{"formula": "interstitial H near the Si3N4/GaN(1-100) interface", "case": "0.0 Å from interface 2 on the GaN side, binds 1 N when charged +1 and 1 Si when charged -1", "xc": "r²SCAN", "remark": "one site in one model; shallow levels aren't counted; its depth differs with its charge", "stable charge state q for EF anywhere in the GaN band gap [e]": 1}
{"formula": "oxygen-vacancy–fluorine complex near the interface of Al2O3-capped GaN(0001)", "case": "amorphous Al2O3 on GaN(000-1) (N face), interface no. 2, 1.1 Å from the interface into the Al2O3", "xc": "HISS", "remark": "one site in one model; shallow levels aren't counted", "stable charge state q for EF anywhere in the GaN band gap [e]": 1}
{"formula": "N dangling bond backed by three Ga, with the N replaced by O, near the HfO2/GaN(0001) interface", "case": "distance from interface 2 1.2 Å, within GaN, (000-1) N-face in contact with HfO2", "xc": "HISS", "remark": "one site in one model; shallow levels aren't counted", "stable charge state q for EF anywhere in the GaN band gap [e]": 0.00}